Simulation summary

Task: estimate the r²SCAN result for MnRhPtZn (F-43m).
Answer: largest atomic moment 3.93 μB, magnetisation 0.00 T, size of the spin polarisation at Fermi level 0.0 % and lead of parallel spins over the best other order -7.2 meV per magnetic atom